Relaxed structures from a DFT study of interstitial Ge at the Frank partial of interstitial type in Si (Fd-3m)

They can include metastable forms and reference structures, such as a clean host or a free molecule. Learned potentials proposed many of the starting structures, and made any amorphous part.

The defect in the dipole's cell (GeSi624), relaxed in r2SCAN:
625
Lattice="20.0514 -20.3168 -0.0005 20.2121 20.3168 -0.0013 0 0 15.3992" pbc="T T T"
Si 25.356 -12.406 0.021
Si 18.644 -9.767 0.016
Si 20.889 -9.031 0.039
Si 14.149 -6.738 0.039
Si 25.559 6.83 0.011
Si 18.803 9.021 0.037
Si 21.049 9.776 0.011
Si 14.338 12.391 0.025
Si 25.371 -10.066 0.061
Si 27.657 -9.546 0.107
Si 27.652 -7.169 0.125
Si 20.905 -6.686 0.081
Si 29.923 -6.612 0.14
Si 23.179 -6.023 0.105
Si 16.382 -5.883 0.066
Si 23.206 -3.662 0.146
Si 16.391 -3.508 0.118
Si 11.802 -2.805 0.119
Si 18.668 -2.734 0.131
Si 21.04 2.751 0.119
Si 23.313 3.544 0.099
Si 16.458 3.602 0.139
Si 23.334 5.927 0.054
Si 16.502 5.977 0.099
Si 9.781 6.55 0.134
Si 18.78 6.67 0.075
Si 12.047 7.126 0.121
Si 12.045 9.504 0.107
Si 14.326 10.047 0.061
Si 29.94 -4.232 0.19
Si 25.479 -2.997 0.18
Si 18.718 -0.364 0.194
Si 20.994 0.379 0.196
Si 14.172 2.89 0.168
Si 9.759 4.156 0.177
Si 25.425 -0.61 0.317
Si 14.178 0.471 0.28
Si 11.916 -0.293 0.426
Si 27.72 -0.339 0.596
Ge 28.71 1.726 1.218
Si 8.291 -1.331 1.469
Si 31.287 1.395 1.532
Si 6.003 -1.131 1.593
Si 33.616 1.152 1.58
Si 19.728 -19.145 1.75
Si 35.818 -1.937 1.742
Si 33.7 -1.11 1.676
Si 5.944 1.129 1.65
Si 3.833 1.956 1.736
Si 37.792 1.981 1.734
Si 22.073 18.355 1.73
Si 19.925 19.161 1.749
Si 17.556 -15.994 1.832
Si 6.381 -4.753 1.837
Si 8.502 -3.624 1.837
Si 31.224 3.729 1.824
Si 33.341 4.831 1.83
Si 22.123 16.015 1.832
Si 24.115 -16.064 1.868
Si 19.751 -15.207 1.851
Si 26.442 -13.261 1.945
Si 13.105 -13.162 1.859
Si 19.75 -12.878 1.895
Si 15.284 -12.208 1.885
Si 21.985 -12.157 1.919
Si 15.284 -9.853 1.922
Si 10.819 -9.538 1.886
Si 17.51 -9.01 1.946
Si 10.858 -7.167 1.886
Si 33.328 -4.746 1.907
Si 35.617 -4.242 1.873
Si 6.361 4.733 1.898
Si 28.86 7.282 1.876
Si 22.199 9.04 1.94
Si 28.889 9.647 1.89
Si 24.422 9.91 1.915
Si 17.705 12.154 1.92
Si 24.428 12.265 1.88
Si 19.937 12.888 1.894
Si 26.612 13.24 1.86
Si 19.93 15.219 1.853
Si 28.743 -10.46 2.037
Si 22.003 -9.825 1.962
Si 24.279 -9.211 1.99
Si 24.296 -6.855 2.029
Si 17.523 -6.65 1.989
Si 12.984 -6.015 1.969
Si 19.784 -5.884 2.01
Si 12.971 -3.583 2.035
Si 24.482 2.763 2.011
Si 19.892 3.531 2.044
Si 26.694 3.757 1.997
Si 19.924 5.895 2.002
Si 13.115 6.196 2.05
Si 26.711 6.162 1.966
Si 22.185 6.677 1.979
Si 15.394 6.821 2.022
Si 8.696 7.481 2.044
Si 15.414 9.184 1.988
Si 17.688 9.818 1.959
Si 10.962 10.412 2.038
Si 13.254 13.244 1.952
Si 31.01 -7.534 2.054
Si 26.578 -6.257 2.06
Si 26.607 -3.864 2.103
Si 19.815 -3.519 2.054
Si 22.103 -2.797 2.073
Si 15.233 -2.732 2.051
Si 22.127 -0.411 2.132
Si 17.576 0.422 2.126
Si 17.604 2.798 2.066
Si 10.795 3.151 2.136
Si 13.076 3.792 2.084
Si 28.926 -3.387 2.226
Si 15.309 -0.339 2.178
Si 24.394 0.347 2.196
Si 10.877 0.716 2.427
Si 28.823 -1.057 2.594
Si 8.82 -0.064 3.332
Si 30.833 0.021 3.358
Si 5.024 -1.918 3.54
Si 34.607 1.946 3.529
Si 32.527 -1.608 3.608
Si 2.867 -1.153 3.644
Si 36.769 1.176 3.641
Si 7.145 1.597 3.57
Si 20.743 -18.344 3.678
Si 36.821 -1.139 3.666
Si 2.831 1.158 3.661
Si 34.514 4.24 3.749
Si 18.909 18.359 3.678
Si 20.826 -16.003 3.772
Si 23.044 -15.27 3.796
Si 16.47 -15.224 3.765
Si 23.076 -12.958 3.841
Si 16.436 -12.902 3.806
Si 18.647 -12.1 3.825
Si 11.961 -10.212 3.81
Si 7.571 -7.672 3.796
Si 9.709 -6.519 3.801
Si 5.176 -4.205 3.753
Si 9.726 -4.133 3.787
Si 32.249 -3.901 3.835
Si 27.952 2.764 3.818
Si 7.446 3.879 3.82
Si 29.97 4.19 3.756
Si 29.998 6.583 3.782
Si 32.133 7.742 3.785
Si 27.74 10.286 3.816
Si 21.05 12.117 3.823
Si 23.259 12.933 3.802
Si 16.614 12.957 3.843
Si 16.638 15.273 3.799
Si 23.219 15.253 3.763
Si 18.851 16.016 3.773
Si 25.356 -12.409 3.872
Si 25.371 -10.07 3.914
Si 18.651 -9.76 3.868
Si 14.122 -9.153 3.85
Si 20.898 -9.018 3.89
Si 14.137 -6.762 3.891
Si 20.921 -6.668 3.932
Si 16.372 -5.895 3.918
Si 23.335 3.532 3.948
Si 23.34 5.92 3.904
Si 16.502 5.977 3.949
Si 18.781 6.669 3.925
Si 25.559 6.843 3.895
Si 18.802 9.021 3.887
Si 25.576 9.226 3.853
Si 21.048 9.776 3.862
Si 14.327 10.046 3.912
Si 14.339 12.389 3.878
Si 27.657 -9.551 3.961
Si 27.658 -7.175 3.984
Si 29.94 -6.659 4.025
Si 23.199 -5.99 3.955
Si 23.24 -3.615 3.995
Si 16.385 -3.516 3.969
Si 25.525 -2.921 4.026
Si 11.801 -2.804 3.97
Si 18.663 -2.739 3.982
Si 18.713 -0.367 4.045
Si 20.988 0.376 4.047
Si 21.051 2.75 3.969
Si 14.172 2.89 4.018
Si 16.459 3.602 3.989
Si 9.759 4.155 4.027
Si 9.781 6.55 3.984
Si 12.047 7.125 3.973
Si 12.046 9.503 3.961
Si 29.965 -4.299 4.107
Si 25.517 -0.502 4.144
Si 14.178 0.471 4.13
Si 11.916 -0.293 4.276
Si 27.789 0.202 4.313
Si 8.29 -1.33 5.32
Si 31.351 1.333 5.335
Si 6.001 -1.129 5.443
Si 33.645 1.149 5.444
Si 33.729 -1.114 5.526
Si 5.943 1.131 5.5
Si 19.723 -19.144 5.596
Si 35.836 -1.948 5.597
Si 3.831 1.955 5.587
Si 37.786 1.981 5.577
Si 22.071 18.359 5.578
Si 19.921 19.162 5.599
Si 24.116 -16.065 5.718
Si 17.559 -15.994 5.683
Si 19.754 -15.205 5.703
Si 13.082 -13.201 5.707
Si 19.755 -12.874 5.746
Si 15.265 -12.227 5.732
Si 10.812 -9.559 5.734
Si 10.857 -7.181 5.733
Si 6.379 -4.749 5.689
Si 35.624 -4.25 5.726
Si 8.5 -3.622 5.688
Si 31.181 3.647 5.663
Si 6.361 4.732 5.748
Si 33.301 4.787 5.677
Si 28.846 7.223 5.718
Si 28.891 9.606 5.729
Si 24.425 12.27 5.735
Si 19.936 12.888 5.743
Si 26.608 13.246 5.713
Si 19.929 15.22 5.702
Si 22.12 16.019 5.679
Si 26.443 -13.262 5.796
Si 21.989 -12.15 5.769
Si 15.275 -9.869 5.771
Si 22.011 -9.816 5.812
Si 24.287 -9.196 5.839
Si 17.504 -9.017 5.795
Si 17.521 -6.656 5.838
Si 12.98 -6.023 5.819
Si 33.334 -4.746 5.761
Si 26.76 3.566 5.791
Si 26.737 6.031 5.782
Si 22.186 6.671 5.827
Si 22.197 9.036 5.789
Si 15.415 9.183 5.839
Si 17.687 9.818 5.809
Si 24.417 9.916 5.772
Si 17.705 12.154 5.77
Si 13.257 13.243 5.807
Si 28.745 -10.462 5.889
Si 31.018 -7.553 5.929
Si 24.309 -6.834 5.877
Si 26.59 -6.224 5.906
Si 19.783 -5.886 5.859
Si 26.624 -3.818 5.945
Si 12.969 -3.589 5.884
Si 19.815 -3.522 5.902
Si 22.103 -2.795 5.922
Si 15.231 -2.735 5.901
Si 24.488 2.739 5.878
Si 17.605 2.797 5.915
Si 19.895 3.529 5.892
Si 13.076 3.791 5.934
Si 19.924 5.894 5.852
Si 13.116 6.194 5.9
Si 15.394 6.82 5.872
Si 8.696 7.479 5.896
Si 10.967 10.399 5.902
Si 28.907 -3.206 6.017
Si 22.128 -0.417 5.978
Si 15.308 -0.341 6.028
Si 24.393 0.342 6.03
Si 17.574 0.421 5.976
Si 10.796 3.151 5.986
Si 28.82 -0.769 6.317
Si 10.877 0.717 6.277
Si 8.821 -0.062 7.181
Si 30.853 0.072 7.212
Si 5.02 -1.912 7.391
Si 32.529 -1.589 7.446
Si 7.145 1.597 7.42
Si 34.628 1.939 7.392
Si 20.738 -18.342 7.527
Si 2.862 -1.153 7.496
Si 36.83 -1.141 7.521
Si 2.826 1.158 7.511
Si 36.785 1.173 7.496
Si 18.916 18.357 7.533
Si 20.83 -16.002 7.622
Si 23.047 -15.267 7.645
Si 16.462 -15.226 7.611
Si 9.707 -6.527 7.646
Si 5.171 -4.199 7.601
Si 9.726 -4.138 7.634
Si 29.966 4.17 7.614
Si 34.505 4.233 7.593
Si 29.991 6.566 7.634
Si 32.124 7.73 7.633
Si 27.783 12.63 7.636
Si 23.251 12.945 7.649
Si 23.215 15.262 7.611
Si 18.855 16.014 7.625
Si 23.08 -12.954 7.69
Si 16.432 -12.904 7.652
Si 25.36 -12.402 7.721
Si 18.645 -12.099 7.672
Si 11.958 -10.222 7.658
Si 18.651 -9.759 7.716
Si 14.119 -9.158 7.698
Si 20.9 -9.014 7.739
Si 14.137 -6.767 7.739
Si 32.247 -3.88 7.678
Si 7.446 3.878 7.67
Si 25.578 6.783 7.708
Si 18.8 9.02 7.737
Si 25.585 9.185 7.683
Si 21.046 9.775 7.71
Si 27.741 10.265 7.651
Si 21.047 12.117 7.672
Si 14.341 12.39 7.731
Si 16.617 12.955 7.695
Si 16.642 15.27 7.653
Si 25.376 -10.06 7.761
Si 27.662 -9.536 7.808
Si 27.659 -7.155 7.828
Si 20.925 -6.663 7.78
Si 23.205 -5.979 7.804
Si 16.372 -5.897 7.766
Si 23.247 -3.602 7.845
Si 16.386 -3.518 7.818
Si 11.8 -2.807 7.818
Si 18.664 -2.74 7.83
Si 21.048 2.748 7.821
Si 27.9 2.817 7.77
Si 23.329 3.526 7.798
Si 16.46 3.6 7.838
Si 23.341 5.91 7.751
Si 16.502 5.976 7.799
Si 9.782 6.548 7.835
Si 18.78 6.668 7.774
Si 12.05 7.118 7.826
Si 12.05 9.492 7.816
Si 14.328 10.046 7.764
Si 29.926 -6.586 7.851
Si 29.941 -4.189 7.908
Si 25.534 -2.897 7.876
Si 18.715 -0.368 7.893
Si 20.99 0.375 7.894
Si 14.173 2.889 7.867
Si 9.759 4.154 7.877
Si 25.522 -0.472 7.985
Si 14.178 0.47 7.981
Si 11.916 -0.295 8.126
Si 27.782 0.291 8.146
Si 8.29 -1.33 9.166
Si 31.368 1.354 9.197
Si 6.003 -1.129 9.293
Si 33.657 1.152 9.304
Si 35.828 -1.944 9.447
Si 33.718 -1.111 9.379
Si 5.943 1.131 9.35
Si 3.831 1.956 9.435
Si 37.79 1.981 9.433
Si 22.07 18.358 9.434
Si 19.726 -19.144 9.45
Si 17.56 -15.993 9.528
Si 19.755 -15.204 9.549
Si 6.379 -4.749 9.532
Si 8.5 -3.622 9.534
Si 31.188 3.661 9.521
Si 33.307 4.793 9.527
Si 22.121 16.019 9.533
Si 19.921 19.162 9.456
Si 24.117 -16.064 9.567
Si 26.444 -13.26 9.644
Si 13.085 -13.197 9.554
Si 19.757 -12.873 9.592
Si 15.268 -12.224 9.579
Si 21.991 -12.148 9.617
Si 15.277 -9.867 9.619
Si 10.811 -9.559 9.58
Si 17.505 -9.016 9.643
Si 10.857 -7.181 9.579
Si 33.329 -4.737 9.606
Si 35.621 -4.247 9.573
Si 6.362 4.733 9.597
Si 26.725 6.059 9.646
Si 28.843 7.231 9.566
Si 22.197 9.036 9.635
Si 28.889 9.611 9.574
Si 24.416 9.917 9.593
Si 17.706 12.154 9.623
Si 24.424 12.27 9.567
Si 19.937 12.888 9.595
Si 26.608 13.245 9.551
Si 19.93 15.219 9.554
Si 28.744 -10.457 9.735
Si 22.013 -9.814 9.66
Si 24.289 -9.191 9.687
Si 31.009 -7.527 9.75
Si 24.311 -6.828 9.725
Si 17.522 -6.655 9.686
Si 12.98 -6.023 9.666
Si 19.785 -5.884 9.708
Si 12.969 -3.589 9.732
Si 15.231 -2.735 9.749
Si 24.479 2.746 9.736
Si 19.894 3.528 9.742
Si 26.739 3.61 9.691
Si 19.924 5.893 9.7
Si 22.186 6.67 9.672
Si 15.394 6.82 9.722
Si 8.697 7.483 9.743
Si 15.415 9.183 9.689
Si 17.688 9.818 9.661
Si 10.963 10.416 9.737
Si 13.254 13.252 9.653
Si 26.592 -6.215 9.754
Si 26.628 -3.805 9.792
Si 19.817 -3.52 9.751
Si 22.105 -2.793 9.772
Si 22.13 -0.415 9.827
Si 17.578 0.42 9.826
Si 17.605 2.796 9.766
Si 10.795 3.15 9.836
Si 13.076 3.789 9.784
Si 13.116 6.191 9.752
Si 28.905 -3.164 9.861
Si 15.31 -0.341 9.878
Si 24.394 0.348 9.881
Si 10.876 0.716 10.126
Si 28.807 -0.714 10.167
Si 8.82 -0.064 11.031
Si 30.847 0.1 11.076
Si 5.025 -1.918 11.24
Si 32.509 -1.58 11.298
Si 2.869 -1.153 11.346
Si 7.145 1.597 11.269
Si 34.627 1.946 11.254
Si 20.744 -18.343 11.378
Si 36.816 -1.14 11.375
Si 2.831 1.158 11.361
Si 36.782 1.174 11.351
Si 34.516 4.242 11.441
Si 18.906 18.358 11.386
Si 20.829 -16.002 11.47
Si 23.046 -15.268 11.494
Si 16.472 -15.222 11.457
Si 23.078 -12.956 11.539
Si 16.439 -12.9 11.498
Si 18.65 -12.097 11.52
Si 11.96 -10.211 11.506
Si 14.122 -9.153 11.545
Si 7.57 -7.67 11.48
Si 9.708 -6.518 11.491
Si 5.176 -4.206 11.451
Si 9.726 -4.132 11.481
Si 32.244 -3.876 11.527
Si 7.446 3.879 11.519
Si 29.974 4.197 11.466
Si 29.996 6.59 11.482
Si 25.548 6.857 11.535
Si 32.133 7.743 11.48
Si 25.571 9.234 11.517
Si 27.738 10.289 11.49
Si 21.051 12.116 11.521
Si 23.26 12.932 11.496
Si 16.613 12.958 11.545
Si 16.638 15.274 11.502
Si 23.22 15.253 11.46
Si 18.852 16.015 11.475
Si 25.358 -12.404 11.569
Si 25.373 -10.063 11.609
Si 18.654 -9.757 11.563
Si 20.901 -9.014 11.587
Si 14.137 -6.762 11.587
Si 20.925 -6.663 11.629
Si 16.373 -5.895 11.614
Si 27.908 2.84 11.633
Si 23.336 5.922 11.603
Si 16.503 5.976 11.649
Si 18.781 6.669 11.623
Si 18.803 9.02 11.586
Si 21.049 9.775 11.558
Si 14.326 10.049 11.612
Si 14.337 12.393 11.577
Si 27.659 -9.54 11.655
Si 27.655 -7.162 11.673
Si 29.924 -6.6 11.682
Si 23.204 -5.981 11.653
Si 29.941 -4.215 11.728
Si 23.246 -3.605 11.695
Si 16.386 -3.516 11.667
Si 25.533 -2.904 11.727
Si 11.801 -2.804 11.666
Si 18.665 -2.739 11.679
Si 18.719 -0.367 11.745
Si 20.997 0.375 11.748
Si 21.047 2.75 11.673
Si 14.172 2.888 11.717
Si 23.327 3.533 11.656
Si 16.458 3.601 11.687
Si 9.76 4.156 11.726
Si 9.781 6.55 11.683
Si 12.047 7.126 11.672
Si 12.045 9.504 11.658
Si 25.514 -0.478 11.836
Si 14.179 0.47 11.83
Si 11.916 -0.293 11.975
Si 27.76 0.294 12.024
Si 8.292 -1.331 13.018
Si 6.004 -1.131 13.143
Si 31.347 1.394 13.074
Si 33.69 -1.1 13.235
Si 5.944 1.129 13.2
Si 33.638 1.164 13.158
Si 19.729 -19.145 13.3
Si 35.806 -1.937 13.302
Si 3.833 1.956 13.286
Si 37.794 1.982 13.284
Si 22.074 18.355 13.28
Si 19.925 19.162 13.301
Si 24.116 -16.064 13.417
Si 17.56 -15.993 13.378
Si 19.755 -15.205 13.399
Si 13.101 -13.175 13.399
Si 19.754 -12.875 13.442
Si 15.281 -12.215 13.425
Si 10.816 -9.538 13.426
Si 10.857 -7.166 13.426
Si 6.382 -4.752 13.385
Si 35.616 -4.243 13.423
Si 8.502 -3.624 13.385
Si 26.685 3.748 13.44
Si 31.201 3.718 13.375
Si 6.361 4.733 13.447
Si 33.328 4.814 13.372
Si 28.851 7.279 13.405
Si 28.885 9.645 13.414
Si 24.428 12.267 13.426
Si 19.938 12.887 13.443
Si 26.612 13.241 13.406
Si 19.931 15.218 13.403
Si 22.124 16.014 13.381
Si 26.443 -13.26 13.494
Si 21.988 -12.153 13.466
Si 15.282 -9.858 13.467
Si 22.008 -9.82 13.51
Si 24.284 -9.202 13.535
Si 17.509 -9.013 13.491
Si 17.523 -6.651 13.535
Si 12.983 -6.015 13.515
Si 33.325 -4.737 13.455
Si 26.7 6.155 13.452
Si 22.183 6.678 13.524
Si 22.198 9.041 13.486
Si 15.415 9.184 13.537
Si 17.688 9.818 13.509
Si 24.42 9.913 13.455
Si 17.706 12.155 13.471
Si 13.251 13.251 13.502
Si 28.743 -10.458 13.584
Si 31.005 -7.526 13.596
Si 24.302 -6.842 13.574
Si 26.584 -6.235 13.602
Si 19.785 -5.885 13.557
Si 26.621 -3.834 13.638
Si 12.97 -3.584 13.582
Si 19.816 -3.519 13.6
Si 22.104 -2.798 13.623
Si 15.233 -2.732 13.599
Si 17.602 2.798 13.614
Si 24.481 2.753 13.596
Si 19.889 3.531 13.591
Si 13.076 3.792 13.633
Si 19.923 5.895 13.551
Si 13.115 6.196 13.599
Si 15.394 6.821 13.571
Si 8.696 7.482 13.593
Si 10.961 10.418 13.585
Si 28.916 -3.236 13.679
Si 22.139 -0.415 13.684
Si 15.31 -0.339 13.727
Si 24.414 0.338 13.744
Si 17.577 0.422 13.675
Si 10.795 3.151 13.686
Si 28.801 -0.835 13.993
Si 10.877 0.716 13.975
Si 8.821 -0.065 14.881
Si 30.796 0.073 14.897
Si 5.025 -1.918 15.09
Si 7.146 1.597 15.119
Si 34.628 1.949 15.097
Si 20.744 -18.343 15.229
Si 32.489 -1.588 15.16
Si 2.868 -1.155 15.195
Si 36.823 -1.138 15.217
Si 2.831 1.157 15.211
Si 36.783 1.175 15.199
Si 18.911 18.357 15.229
Si 20.827 -16.002 15.321
Si 23.045 -15.268 15.344
Si 16.47 -15.224 15.308
Si 9.71 -6.522 15.346
Si 5.177 -4.206 15.302
Si 9.727 -4.135 15.334
Si 34.515 4.243 15.293
Si 30.102 4.487 15.316
Si 30.079 6.793 15.328
Si 32.202 7.845 15.33
Si 27.785 12.639 15.336
Si 23.22 15.253 15.311
Si 18.852 16.014 15.323
Si 23.076 -12.957 15.389
Si 16.432 -12.902 15.351
Si 18.643 -12.104 15.371
Si 11.99 -10.14 15.356
Si 14.147 -9.117 15.397
Si 32.24 -3.887 15.382
Si 27.958 3.526 15.365
Si 7.445 3.878 15.369
Si 25.579 9.217 15.385
Si 27.743 10.278 15.353
Si 21.05 12.117 15.372
Si 23.26 12.933 15.35
Si 16.613 12.959 15.393
Si 16.637 15.275 15.35
